Computed values

* intermetallic AuCuAl4 (I422, No. 97), (100) slab, 6.1 Å thick: PBEsol E_vac − E_F 4.57 eV